Calculated properties

At the PBE+D3(BJ) level, a neutral Zr-on-Se antisite (site 2 of 3) in HfZrSSe3 (P3m1) (24-atom cell) (remark: doubtful: the moment doesn't fit the electron count, so bands are partly filled on this k-mesh) shows a net spin moment of the cell of 0.746 μB and a largest spin moment on one atom of 0.126 μB.
At the HSEsol level, a neutral S-on-W antisite (SW) in a sheet of WS2 (36 atoms per supercell) shows a computed gap between filled and empty levels of 0.869 eV.
At the LDA level, orthorhombic Cu3Sn (100) (Pmmn, #59) (thickness t = 8.7 Å) shows a density of states within about 0.2 eV of the Fermi level of 0.339 states/eV per atom.
At the PET-OMAD-S+D3(BJ) (machine-learned potential) level, monoclinic Hf2ZrSSe5 (Cm, #8) shows a bulk modulus of 44 GPa.
Measurements on bulk HfO2 (phase not stated) find a smallest direct gap of 5.9 eV. According to optB88-vdW, orthorhombic HfO2 (001) (Pbca, #61) (thickness t = 5.1 Å) has a computed smallest direct gap of 3.298 eV.
Experimentally, undoped VO2 (monoclinic) has a band gap of 0.6 eV (semiconducting phase, approximate value). At the r2SCAN level, O-site N (N_O) (2-fold site) in orthorhombic VO2 (Pnma, #62) (1 out of 16) shows a computed widest gap near the Fermi level of 0.929 eV and a computed gap between filled and empty levels of 0.000 eV.
According to PBE, a 2D form of WSSe (remark: doubtful) has an electron affinity of 3.9 eV.
According to PW91, orthorhombic OsSe2 (010) (Pnnm, #58) (thickness t = 8.9 Å) (remark: doubtful: it includes the strain energy of another functional's geometry) has a surface energy of 1.2 J/m2.
At the optB88-vdW level, orthorhombic ordered Sc0.75In0.25N (Cmmm, #65) shows a formation energy of -1.8 eV/atom.
Experiment gives undoped HfSiO4 (amorphous) a band gap of 6.0 eV. At the r2SCAN level, a neutral O vacancy in HfSiO4 (I41/amd) (36-atom cell) shows a computed widest gap near the Fermi level of 3.474 eV and a computed gap between filled and empty levels of 3.474 eV.
At the r2SCAN level, zinc-blende Si0.5Ge0.5 (110) (d_slab = 9.9 Å, hydrogen termination) shows an electron affinity of 3.3 eV.
At the PBEsol level, F-site O (OF) in rock-salt RbF (1 out of 16) shows a net spin moment of the cell of 1 μB and a largest spin moment on one atom of 0.918 μB.
According to SevenNet-l3i5 (machine-learned potential), Bi2AlRuO6 (R-3) has a volume of 12 Å³/atom.
According to SCAN, a neutral missing Te atom (VTe) in rhombohedral Li2ZrTeO6 (R3, #146) (40 atoms per supercell) has a net spin moment of the cell of 6 μB and a largest spin moment on one atom of 0.736 μB.
At the PBEsol level, Cd-site Al (AlCd) in zinc-blende CdTe (F-43m, #216) (1 out of 16) (remark: doubtful) shows a substitution energy of 0.7 eV.
Experiment gives SiO2 (amorphous) an ionisation energy of 9.4 eV. At the LDA level, the (010) surface of SiO2 (Cc) (13.2 Å film) shows an ionization energy of 6.8 eV.
According to r2SCAN, a neutral missing Si atom (VSi) (3-fold site) in monoclinic SiC (C2/m, #12) (48 atoms per supercell) (remark: doubtful: a label or description may not fit the structure that was computed) has a mean outward shift of the defect site's first shell of neighbours of 0.267 Å.
At the GFN1-xTB (tight binding) level, a neutral missing Ge atom (VGe) (site 2 of 3) in trigonal SnSi3CGe3 (P3m1, #156) (32 atoms per supercell) shows a density of states within about 0.4 eV of the Fermi level of 0.254 states/eV per atom.
At the PET-OMAD-S (machine-learned potential) level, zinc-blende InN shows a highest zone-centre vibration of the computed cell of 557.4 cm⁻¹.
At the PBE0@PBE level, tetragonal ordered Sn0.5Ge0.5O2 (001) (P-421m, #113) (thickness t = 18.3 Å) shows an electron affinity of 5.1 eV.
According to PBEsol, a neutral Sb vacancy in SbFeO3 (R3c) (30-atom cell) (remark: doubtful) has a net spin moment of the cell of 0.385 μB and a largest spin moment on one atom of 3.761 μB.
At the LDA level, a 2D form of trigonal CrPCl (P3m1, #156) (layer count 2) shows a net magnetic moment of 0.7 μB/atom.
At the PBEsol+SOC level, a 2D form of NbWS2Se2 (remark: doubtful) shows a work function of 5.8 eV.
At the SCAN level, Pt8GeSi7 (Pm) shows a density of states within about 0.4 eV of the Fermi level of 0.236 states/eV per atom.